DFT results

Ta at the Σ7 (321)[-111] symmetric tilt grain boundary in fcc Rh, 1.23 solute atoms per nm²; PBEsol (remark: the same calculation in r2SCAN missed its lab check); min. E_seg, E(most stable segregation site) − E(most stable site in bulk Rh): -0.12 eV